Calculated properties

hydroxylated β-Ga2O3(010), with 5.8 terminal OH and 5.8 bridging OH per nm², C atom (in C2F3O2; bonded to 2 O and C) of the adsorbed product of the step OH* + CF3COOH → O2CCF3* + H2O, coverage 0.73 per nm²
functional: HSE06 ΔSCF on r2SCAN+rVV10 geometries
remark: not checked against measurements; the product may have lower forms; less sure, as electrons probably drifted into a level that the hole pulls down
BE(C 1s) − BE(C 1s, C bonded to 2 O and C in CF₃COOH gas): -2.09 eV

the aqueous oxidation of the Si-Ge bond of SiH2(OH)-GeH3 (a cluster model of SiGe) by H2O2 with F⁻, 3 further explicit waters, etchant at 1 mol/L, its parts already together, an alternative to the lowest path found, multistep oxidation
functional: ωB97M-V/C-PCM//B3LYP-D4
remark: this method missed its lab check; ωB97M-V's barriers for Ge and SiGe are far above those from measured etch rates
Gibbs free energy of activation ΔG‡ at 25 °C for the greatest climb from the reactants or any previously reached minimum: 61.2 kJ mol⁻¹